Calculated properties

compound & symmetry & system & theory & remark & isotropic ⁴³Ca hyperfine coupling a [MHz] & axial ⁴³Ca hyperfine coupling b (A∥ = a + 2b) [MHz] \\
\hline
α-Al2O3 & R-3c & Ca on Al's site next to Cl on O's site, charge +1, spin 1/2, about C1 symmetry, nucleus: Ca with 7 O at 2.09 to 2.86 Å and 1 Cl at 2.51 Å, part of the defect, 4.0 Å from the atom with the most spin & PBEsol on HSE06 geometries & the isotropic part lacks core polarization & -7.42 & -4.40 \\